ωB97M-V//r²SCAN+rVV10 gives CoCp(CO)2 adsorbed on bare InP(110) (coverage 0.68 per nm², intact) (remark: the same calculation in r2SCAN+rVV10 missed its lab check) an adsorption energy E_ads (negative = exothermic) of -1.03 eV.
DLPNO-CCSD(T)/CBS//B3LYP-D4 plus ωB97M-V/SMD solvation gives the aqueous reaction Si(NH2)(NHSiH3)3 + H2O2 → SiH3(NH2) + Si(NH2)(OOH)(NHSiH3)2 (undissociated molecules at 1 mol/L in pure water, no explicit solvent) (remark: checked against only a few measurements) a G(products) − G(reactants) at 25 °C of -24.0 kJ mol⁻¹.
harmonic transition-state theory on rev-vdW-DF2 gives the reaction Ru(tmm)(CO)3* → Ru(CO)3* + tmm* on Al/Ru-terminated RuAl(110) (tmm: trimethylenemethane) (remark: this method missed its lab check on barriers; a pose with a barely broken bond is lower; DFT didn't follow the whole path) a lg(k_fwd/s⁻¹) at 200 °C of 11.1, a lg(k_fwd/s⁻¹) at 300 °C of 11.4 and a lg(k_fwd/s⁻¹) at 400 °C of 11.6.
r²SCAN gives an O atom (bonded to 1 In and 3 Zn; 3.05 Å from the defect) at an O vacancy (charge 0; the missing O was bonded to 2 In and 1 Zn; nearest metals In at 2.0 Å, In at 2.1 Å, Zn at 2.6 Å, Zn at 2.8 Å and Zn at 3.4 Å) in amorphous In-Zn oxide (In:Zn = 1:3) (remark: such values missed their lab check; a learned potential made the glass; it may ionize in a larger cell; the sign means little, as η is near 1) a ¹⁷O NMR quadrupolar coupling parameter C_Q of 1.80 MHz and an electric field gradient asymmetry parameter of 0.90.
LAK on r²SCAN geometries predicts that an In atom (bonded to 5 O; to 6 O without the defect; 3.43 Å from the defect) at interstitial H (charge -1; as H on metal; nearest metals Zn at 1.7 Å, In at 1.8 Å, Ga at 2.8 Å, Ga at 2.9 Å and Ga at 3.4 Å) in amorphous In-Ga-Zn oxide (In:Ga:Zn = 1:4:1) (remark: such values missed their lab check, which had only other elements; a learned potential made the glass; usually not the lowest form at this charge) has an indium-115 quadrupolar coupling C_Q of -344 MHz.
PBEsol on HSE06 geometries predicts that interstitial H (charge 0; spin moment 1 μB; 1.1 Å into the amorphous SiO2 from the interface at the Si face (0001) of 4H-SiC; nearest its centre are H at 0.0 Å, C at 1.1 Å and H at 1.8 Å) in a stack of N-incorporated SiO₂ on the polar surfaces of 4H-SiC (remark: atoms' shifts narrowly missed their lab check; one small model of the interface) has an initial-state shift in the 1s binding energy of one carbon atom caused by the defect centered 1.1 Å away of -0.86 eV, an initial-state Si 2p BE shift due to the defect for the atom with the lower of 2 distinct values 2.5 Å from its center of -0.13 eV, a defect-induced Si 2p XPS binding energy shift in the initial-state approximation for the one atom of the higher-valued of 2 types located 2.5 Å from the center of the defect of -0.06 eV, an initial-state shift in the 2p binding energy of one silicon atom caused by the defect centered 2.6 Å away of -0.37 eV, an initial-state shift in the 1s binding energy of one carbon atom caused by the defect centered 2.7 Å away of 0.63 eV and an initial-state shift in the 1s binding energy of one oxygen atom caused by the defect centered 2.8 Å away of -0.02 eV.
HSE gives the Ti_Hf-C_O associate in ferroelectric orthorhombic HfO₂ (charge +1, spin 1/2, on the O site with 3 Hf at a mean 2.10 Å, about C1 symmetry, nucleus: Hf with 7 O at 2.09 to 2.27 Å, 3.11 Å from the atom with the most spin) (remark: this charge is never the stable one; the electron may be partly the host's own) a spin-up minus spin-down electron count in the atom's Voronoi cell of 0.009 electrons, a l = 0 projected spin population in the atom's PAW sphere of 0.001 electrons, a spin-up minus spin-down p occupation in the atom's PAW sphere of 0.001 electrons and a d-projected spin magnetization within the atom's PAW sphere of 0.008 electrons.
LAK on r²SCAN geometries predicts that a Zn atom (bonded to 4 O; 3.94 Å from the defect) at interstitial H (charge -1; as a hydroxyl; nearest metals Zn at 2.3 Å, Ga at 2.4 Å, Ga at 2.5 Å, Zn at 2.6 Å and Ga at 3.3 Å) in amorphous ternary oxide containing gallium and zinc in a mole ratio of 2 to 1 (remark: such values missed their lab check; a learned potential made the glass; it may ionize in a larger cell; metals trap two of the electrons; the sign means little, as η is near 1) has a QCC C_Q for Zn-67 of 8.6 MHz.
TASK predicts that V_O near the orthorhombic HfO₂(100)/amorphous Al₂O₃ interface (0.8 Å into the orthorhombic HfO2 from interface 1, at a site bonded to 1 Al + 2 Hf) (remark: one site in one model; the same calculation in HSE06 missed its lab check) has a trap level E_t(+2/+1) referenced to E_V of orthorhombic HfO₂ of 4.09 eV, a trap level E_t(+1/0) referenced to E_V of orthorhombic HfO₂ of 4.31 eV, a trap level E_t(0/-1) referenced to E_V of orthorhombic HfO₂ of 5.22 eV and a trap level E_t(-1/-2) referenced to E_V of orthorhombic HfO₂ of 5.22 eV.
GGA-PBEsol predicts that titanium grain-boundary diffusion along the CSL Σ5 (210)[001] symmetric tilt boundary in face-centred cubic iridium (remark: the same calculation in r2SCAN missed its lab check) has an E(substitutional Ti) − E(most stable Ti state there) of 0.00 eV, an energy of the Ti–vacancy pair on the Ir lattice sites above the Ti ground-state configuration there of 1.32 eV and a relative energy of the Ti interstitial or interstitialcy, referenced to the most stable Ti state there of 1.74 eV.
HSE06//r²SCAN+rVV10 predicts that the reaction NH2(surface) + 1/2 Cl2(g) → Cl(surface) + 1/2 N2(g) + H2(g) on GaN(0001), with NH2 on three in four of the top Ga atoms and NH3 on the rest, after replacing 1.0 NH2 per nm² by Cl (1.05 nm² cell) (remark: not checked against measurements; the polar slab has an unscreened field) has a ΔE_r averaged over coverage from 0 to this value of -1.19 eV.
r²SCAN predicts that B bound to the Ni vacancy in Al₃Ni₂ (space group P-3m1, No. 164) (B next to 8 Al and 3 Ni, including the vacancy's formation, B taken from B2H6 with release of H2, removed Ni referred to the pure element) (remark: not checked against measurements) has a dissolution energy neglecting zero-point vibrations of 2.65 eV and a zero-point-corrected energy of solution ΔE_sol of 2.26 eV.